Computed values

RuNbCN (space group #160); PET-OMat-S (machine-learned potential); lowest zone-center optical phonon frequency (negative if imaginary) 157.3 cm-1